Formula	Space group	Functional	Result
Rh<sub>3</sub>B	Pnma, orthorhombic	r²SCAN	calculated density 11.15 g/cm³; E<sub>compound</sub> − E<sub>competing</sub> phases 31 meV per atom; E<sub>coh</sub> 5.83 eV atom⁻¹; total density of states (TDOS) at E<sub>F</sub> 1.25 per eV per atom
Al2AsTe	P63/mmc	HSE06	calculated bandgap energy 1.57 eV